First-principles data

formula  symmetry  system  experiment  theory  remark  result
Ag3Mg13  P-6m2  (0001) slab  -  DFT (r2SCAN)  on the Mg3Ag side of (0001), next to Ag and Mg  r2SCAN H2(g) dissociative chemisorption barrier 0.776 eV; r2SCAN final-state (FS) energy of H2 split into neighbouring adsorbates -0.28 eV; transition-state (TS) energy for H2 splitting at the r2SCAN level 0.78 eV
InSn4Bi  C2/m  -  -  DFT (r2SCAN)  -  B0 34 GPa
BaZnBe2O4  P-62c  -  -  DFT (PBEsol)  -  net magnetization 0.0 μ_B/atom
TaAuBe  Pnma  -  -  DFT (r2SCAN)  -  volume per atom 14 Å³ per atom
zinc diphosphide (ZnP2)  Imm2  -  ZnP2 (β, monoclinic, P21/c): density = 3.55 g/cm³  DFT (r2SCAN)  -  calculated density 3.73 g cm⁻³; formation energy with respect to competing phases 114 meV atom⁻¹; cohesive energy (E_coh) 2.96 eV/atom; total DOS at the Fermi energy 0.10 per eV per atom
D019 Ir3W  -  (10-13) slab  -  r2SCAN+rVV10  -  work function Φ 5.0 eV
ScNiB4  Pbam  -  -  DFT (r2SCAN)  -  shear modulus μ 156 GPa; Young's modulus 378 GPa
InAuLi6  R-3m  -  -  r2SCAN+rVV10  -  B0 30 GPa
SnHgCu2SeS3  Cm  -  -  r2SCAN+rVV10  -  shear modulus μ 23 GPa; Young's modulus 62 GPa
Ca2Co3O8  C2/m  -  -  DFT (PBEsol)  -  computed energy band gap 0.2 eV
mullite-type Mn2BiO5  -  (100) slab  -  DFT (r2SCAN)  -  ionization potential 5.6 eV
PtTl2  I4/mcm  -  -  r2SCAN+rVV10  -  shear modulus μ 27 GPa; Young's modulus 72 GPa
pyrite-type SiN2  -  (100) slab  -  DFT (r2SCAN)  -  ionization potential 6.1 eV
Fe4Al3  R-3m  no spin  -  DFT (r2SCAN)  -  calculated density 6.41 g cm⁻³; cohesive energy (E_coh) 4.14 eV/atom; total DOS at the Fermi energy 0.629 per eV per atom
Y11NbF36  P1  -  -  DFT (r2SCAN)  -  B0 131 GPa
AlPdMg  Pnma  -  -  DFT (r2SCAN)  -  calculated density 5.25 g cm⁻³; cohesive energy (E_coh) 3.78 eV/atom; total DOS at the Fermi energy 0.319 per eV per atom
Zn3Au9Pr  C2/m  (001) slab  -  RPBE  -  *CO adsorption energy ΔE from RPBE -0.34 eV; *H2O adsorption energy ΔE from RPBE -0.20 eV; RPBE adsorption energy difference (CO minus H2O) -0.15 eV
PaB12  Fm-3m  (111) slab  -  r2SCAN+rVV10  -  surface energy 3.3 J m⁻²
K2Cu2SnTe4  Fmm2  -  -  r2SCAN+rVV10  -  E_f -0.6 eV/atom
Ta16CoZn7N32  P1  -  -  DFT (r2SCAN)  -  net magnetization 0.0 μ_B/atom
Co4SmB4  P42/n  -  -  DFT (r2SCAN)  4f moments left out; the magnetic order is undecided  maximum atomic magnetic moment μ_max 0.47 Bohr magnetons; magnetisation μ0M 0.00 T; modulus of the electron spin polarization P(EF) 0.00 %; energy gain of the FM state over the most stable alternative spin configuration -2 meV per magnetic atom
A15 Mo3Si  Pm-3n  -  -  r2SCAN+rVV10  -  B0 270 GPa
IrS4  P21/c  -  -  r2SCAN+rVV10  -  computed energy band gap 0.0 eV
InPd5As  P4/mmm  -  -  DFT (PBEsol)  -  B0 173 GPa